When the aqueous cleavage of the Ge-Si bond of Ge(SiH3)(OH)2-SiH3 (a cluster model of SiGe) by water (helped by F⁻) (3 further explicit waters, etchant at 1 mol/L, associative path) is calculated with PBE0-D3(BJ)/SMD//B3LYP-D4 (remark: this method missed its lab check; in ωB97M-V/SMD it lies below a neighboring minimum, so is no barrier from that side), the Gibbs energy of the third transition state relative to the separated reactants (2 H transfers, 25 °C) is 115.5 kJ/mol.

When Sc–N bond cleavage in Sc(OH)2(H2O)-NHSc(OH)2(H2O) (a cluster model of ScN) by H3PO4 in aqueous solution (1 M etchant, 3 more waters treated explicitly, bond from the metal to the incoming group forms first) is calculated with ωB97M-V/SMD//B3LYP-D4 (remark: this method missed its lab check; no saddle was found, so a constrained structure stands in for it; includes the metal's uptake of water; the metal may hold too few waters; forms with a further bridge, which can be much lower, were left out), the Gibbs energy of the third transition state relative to the separated reactants (Sc-N breaks, 25 °C) is -83.7 kJ/mol.

We ran r2SCAN-D4/SMD//B3LYP-D4 on the Si-N cleavage reaction in silicon nitride wet etching by aqueous OH⁻ (model cluster Si(NH2)2F-NHSiH3) (4 added explicit waters, c(etchant) = 1 mol/L, along the associative path) (remark: this method missed its lab check; in ωB97M-V/SMD it lies below a neighboring minimum, so is no barrier from that side) and found that its Gibbs energy of the third transition state relative to the separated reactants (Si-N breaks and H transfer, 25 °C) is 11.2 kJ/mol.

When the aqueous cleavage of the Si-O bond of Si(OH)2F-OSiH3 (a cluster model of SiO2) by HF with H3PO4 (3 further explicit waters, etchant at 1 mol/L, its parts already together, associative path) is calculated with ωB97M-V/SMD//B3LYP-D4 (remark: this method missed its lab check; in ωB97M-V/SMD it lies below a neighboring minimum, so is no barrier from that side), the Gibbs energy of the third transition state relative to the separated reactants (Si-O breaks, 25 °C) is 29.8 kJ/mol.

We ran LC-ωPBE-D3(BJ)/SMD//B3LYP-D4 on the aqueous cleavage of the Si-Si bond of SiH(SiH3)2-SiH3 (a cluster model of silicon) by OH⁻ with N(CH3)4⁺ (3 further explicit waters, etchant at 1 mol/L, its parts already together, associative path) (remark: this method missed its lab check; in ωB97M-V/SMD it lies below a neighboring minimum, so is no barrier from that side) and found that its Gibbs energy of the third transition state relative to the separated reactants (H transfer, 25 °C) is 53.4 kJ/mol.

We ran r2SCAN-D4/SMD//B3LYP-D4 on the wet-etch step in which aqueous HF2⁻ and NH4⁺ together break the Si-O bond of the SiO2 model SiF3-OSi(OH)3 (3 additional explicit water molecules, 1 M preassociated etchant, associative pathway) (remark: this method missed its lab check; in ωB97M-V/SMD it lies below a neighboring minimum, so is no barrier from that side) and found that its Gibbs energy of the third transition state relative to the separated reactants (H transfer, 25 °C) is -39.2 kJ/mol.

When Si–O bond cleavage in SiF3-OSi(OSiH3)3 (a cluster model of SiO2) by HF in aqueous solution (3 added explicit waters, c(etchant) = 1 mol/L, along the associative path) is calculated with ωB97M-V/SMD//B3LYP-D4 (remark: this method missed its lab check; in ωB97M-V/SMD it lies below a neighboring minimum, so is no barrier from that side), the Gibbs energy of the third transition state relative to the separated reactants (H transfer, 25 °C) is -3.9 kJ/mol.

When Si(CH3)(NH2)2–NHSiH3 + H2O (aqueous Si–N cleavage, SiCN cluster model) (microsolvated by 3 additional waters, in pure water, associative channel) is calculated with ωB97M-V/SMD//B3LYP-D4 (remark: this method missed its lab check; in ωB97M-V/SMD it lies below a neighboring minimum, so is no barrier from that side), the Gibbs energy of the third transition state relative to the separated reactants (H transfer, 25 °C) is 27.0 kJ/mol.

When the scission by HF(aq) with HCl(aq) of the Si–N bond in the Si(NH2)2(OH)-NHSiH3 cluster model of SiN_x (3 additional explicit water molecules, 1 M preassociated etchant, associative pathway) is calculated with ωB97M-V/C-PCM//B3LYP-D4 (remark: this method missed its lab check; in ωB97M-V/SMD it lies below a neighboring minimum, so is no barrier from that side), the Gibbs energy of the third transition state relative to the separated reactants (H transfer, 25 °C) is -78.8 kJ/mol.

We ran LC-ωPBE-D3(BJ)/SMD//B3LYP-D4 on Si–O bond cleavage in Si(OSiH3)(OH)2-OSiH3 (a cluster model of SiO2) by HF in aqueous solution (1 further explicit water, etchant at 1 mol/L, associative path) (remark: this method missed its lab check; in ωB97M-V/SMD it lies below a neighboring minimum, so is no barrier from that side) and found that its Gibbs energy of the third transition state relative to the separated reactants (Si-O breaks, 25 °C) is 42.6 kJ/mol.

We ran LC-ωPBE-D3(BJ)/SMD//B3LYP-D4 on the aqueous cleavage of the Si-N bond of Si(NH2)3-NHSiH3 (a cluster model of silicon nitride) by OH⁻ with N(CH3)4⁺ (3 further explicit waters, etchant at 1 mol/L, its parts already together, associative path) (remark: this method missed its lab check; in ωB97M-V/SMD it lies below a neighboring minimum, so is no barrier from that side) and found that its Gibbs energy of the third transition state relative to the separated reactants (H transfer, 25 °C) is 60.4 kJ/mol and its Gibbs energy of the fourth transition state relative to the separated reactants (H transfer, 25 °C) is 57.4 kJ/mol.

When hydrolysis of Si(OSiH3)(OH)F–OSiH3 (a cluster mimicking SiO2) at the Si–O bond promoted by H3PO4(aq) (3 added explicit waters, c(etchant) = 1 mol/L, along the associative path) is calculated with ωB97M-V/C-PCM//B3LYP-D4 (remark: this method missed its lab check; in ωB97M-V/SMD it lies below a neighboring minimum, so is no barrier from that side), the Gibbs energy of the third transition state relative to the separated reactants (H transfer, 25 °C) is 59.1 kJ/mol and the Gibbs energy of the fourth transition state relative to the separated reactants (Si-O breaks, 25 °C) is 54.7 kJ/mol.

When the attack of F⁻(aq) that cleaves the Al–O linkage in Al(OH)2(H2O)–OSi(OH)3 (a molecular model of aluminum silicate) (1 M etchant, 3 more waters treated explicitly, bond from the metal to the incoming group forms first) is calculated with ωB97M-V/C-PCM//B3LYP-D4 (remark: this method missed its lab check; in ωB97M-V/SMD it lies below a neighboring minimum, so is no barrier from that side; includes the metal's uptake of water; the metal may hold too few waters; forms with a further bridge, which can be much lower, were left out), the Gibbs energy of the third transition state relative to the separated reactants (Al-O breaks, 25 °C) is -28.3 kJ/mol.

We ran PBE0-D3(BJ)/SMD//B3LYP-D4 on the aqueous cleavage of the Si-N bond of Si(NH2)2F-NHSiH3 (a cluster model of silicon nitride) by OH⁻ with N(CH3)4⁺ (3 further explicit waters, etchant at 1 mol/L, its parts already together, associative path) (remark: this method missed its lab check; in ωB97M-V/SMD it lies below a neighboring minimum, so is no barrier from that side) and found that its Gibbs energy of the third transition state relative to the separated reactants (Si-N breaks, 25 °C) is 25.0 kJ/mol.

We ran ωB97M-V/C-PCM//B3LYP-D4 on the reaction of the WO3 model cluster WO2(OH)-OWO2OH with two molecules of HF in water that breaks the W–O bond (3 extra explicit H2O, [preassociated etchant] = 1 M, via initial coordination of the entering group to the metal) (remark: this method missed its lab check; no saddle was found, so a constrained structure stands in for it; includes the metal's uptake of water; the metal may hold too few waters; forms with a further bridge, which can be much lower, were left out) and found that its Gibbs energy of the third transition state relative to the separated reactants (W-O breaks, 25 °C) is -17.7 kJ/mol.

When the Si-N bond-breaking reaction in wet etching of silicon nitride by aqueous F⁻ (cluster model Si(NH2)F2-N(SiH3)2) (3 added explicit waters, c(etchant) = 1 mol/L, along the associative path) is calculated with PBE0-D3(BJ)/SMD//B3LYP-D4 (remark: this method missed its lab check; in ωB97M-V/SMD it lies below a neighboring minimum, so is no barrier from that side), the Gibbs energy of the third transition state relative to the separated reactants (H transfer, 25 °C) is 20.4 kJ/mol.

When Ga–As bond cleavage in Ga(OH)2(H2O)-AsH2 (a cluster model of GaAs) by H3PO4 in aqueous solution (1 M etchant, 6 more waters treated explicitly, bond from the metal to the incoming group forms first) is calculated with r2SCAN-D4/SMD//B3LYP-D4 (remark: this method missed its lab check; in ωB97M-V/SMD it lies below a neighboring minimum, so is no barrier from that side; the vibrations don't confirm a saddle; includes the metal's uptake of water; the metal may hold too few waters), the Gibbs energy of the third transition state relative to the separated reactants (Ga-As breaks, 25 °C) is -17.9 kJ/mol.

We ran r2SCAN-D4/SMD//B3LYP-D4 on the oxidative attack of H2O2 on the Ga–P bond of the Ga(OH)2(H2O)–PH2 cluster model of GaP in water (extra explicit H2O: 3, etchant: 1 mol/L, reaction type: multistep oxidation) (remark: this method missed its lab check; in ωB97M-V/SMD it lies below a neighboring minimum, so is no barrier from that side; includes the metal's uptake of water; the metal may hold too few waters) and found that its Gibbs energy of the third transition state relative to the separated reactants (Ga-P breaks, 25 °C) is -316.0 kJ/mol.

We ran LC-ωPBE-D3(BJ)/SMD//B3LYP-D4 on Si–Ge bond cleavage in Si(OH)3-GeH3 (a cluster model of SiGe) by HF in aqueous solution (3 added explicit waters, c(etchant) = 1 mol/L, along the associative path) (remark: this method missed its lab check; in ωB97M-V/SMD it lies below a neighboring minimum, so is no barrier from that side) and found that its Gibbs energy of the third transition state relative to the separated reactants (H transfer, 25 °C) is 44.8 kJ/mol.

When the aqueous cleavage of the Si-Ge bond of Si(GeH3)3-GeH3 (a cluster model of SiGe) by HF2⁻ (3 further explicit waters, etchant at 1 mol/L, associative path) is calculated with LC-ωPBE-D3(BJ)/SMD//B3LYP-D4 (remark: this method missed its lab check; in ωB97M-V/SMD it lies below a neighboring minimum, so is no barrier from that side), the Gibbs energy of the third transition state relative to the separated reactants (H transfer, 25 °C) is 108.0 kJ/mol.

When Ti–N bond scission in Ti(OH)3-NHTi(OH)3 (oxidized Ti nitride surface cluster) by aqueous H2O2 with retention of the O–O bond (1 M etchant, 3 more waters treated explicitly, bond from the metal to the incoming group forms first) is calculated with ωB97M-V/C-PCM//B3LYP-D4 (remark: this method missed its lab check; in ωB97M-V/SMD it lies below a neighboring minimum, so is no barrier from that side; includes the metal's uptake of water; the metal may hold too few waters; forms with a further bridge, which can be much lower, were left out), the Gibbs energy of the third transition state relative to the separated reactants (Ti-O forms and H transfer, 25 °C) is -43.3 kJ/mol.

When the aqueous cleavage of the Hf-O bond of Hf(OH)3-OY(OH)2(H2O) (a cluster model of doped or mixed HfO2) by HF2⁻ (1 M etchant, 3 more waters treated explicitly, bond from the metal to the incoming group forms first) is calculated with ωB97M-V/C-PCM//B3LYP-D4 (remark: this method missed its lab check; no saddle was found, so a constrained structure stands in for it; includes the metal's uptake of water; the metal may hold too few waters; forms with a further bridge, which can be much lower, were left out), the Gibbs energy of the third transition state relative to the separated reactants (Hf-O breaks, 25 °C) is -138.3 kJ/mol.

We ran ωB97M-V/SMD//B3LYP-D4 on the aqueous cleavage of the Si-N bond of Si(NH2)(OH)2-NHSiH3 (a cluster model of silicon nitride) by water (3 further explicit waters, in pure water, associative path) (remark: this method missed its lab check; in ωB97M-V/SMD it lies below a neighboring minimum, so is no barrier from that side) and found that its Gibbs energy of the third transition state relative to the separated reactants (H transfer, 25 °C) is 28.6 kJ/mol and its Gibbs energy of the fourth transition state relative to the separated reactants (Si-N breaks, 25 °C) is 16.2 kJ/mol.

We ran r2SCAN-D4/SMD//B3LYP-D4 on the scission of the germanium–oxygen bond in GeF3-OSiH3 (a molecular model for the oxide of SiGe) by H3PO4 in water (3 added explicit waters, c(etchant) = 1 mol/L, along the associative path) (remark: this method missed its lab check; in ωB97M-V/SMD it lies below a neighboring minimum, so is no barrier from that side) and found that its Gibbs energy of the third transition state relative to the separated reactants (H transfer, 25 °C) is -59.3 kJ/mol.